{"formula": "YBrF", "sg": "P4/nmm", "xc": "optB86b-vdW", "formation energy [eV per atom]": -2.5}